- ordered MoS1.5Te0.5 in P2/m, monoclinic: DFT-LDA hole effective mass (harmonic mean over directions) 1.023 mₑ